DFT results

- monoclinic Sr2ZnNAs (P2_1/m, monoclinic), on the lattice of Ba2ZnNAs: DFT-r2SCAN computed direct band gap 0.735 eV
- monoclinic Si3GeC6 (Cm, monoclinic), -1.5% biaxial strain in the (100) plane: RS-DDH computed direct band gap 1.853 eV
- Cs2Cd2SSe2 (C2/m), +2% biaxial strain in the (100) plane, other dimensions held: RS-DDH computed direct band gap 2.850 eV
- H (I4/mmm): DFT (LDA) computed direct band gap 7.710 eV; vs measured: H2 (solid, P63/mmc): optical gap = 11.1 eV (solid hydrogen, absorption edge, approximate)
- tetragonal SrBaSi (P4_2/mmc, tetragonal): HSE12 computed direct band gap 0.398 eV
- FrCsAt2 (P4/mmm), +0.8% biaxial strain in the (001) plane: DFT-r2SCAN computed direct band gap 3.272 eV
- beta-gallium monosulfide, +2.25% shear strain between [1-100] and [11-20]: r2SCAN+D3(BJ) computed direct band gap 2.216 eV; vs measured: unstrained GaS (hexagonal, P63/mmc): smallest direct gap = 3.05 eV
- cubic LiTiIrSn (F-43m, cubic), on the lattice of LiHfIrSn: mBEEF computed direct band gap 1.582 eV